Ag₂HgGeTe₃Se (Cm)
functional: r2SCAN+rVV10
theoretical Eg^dir: 0.16 eV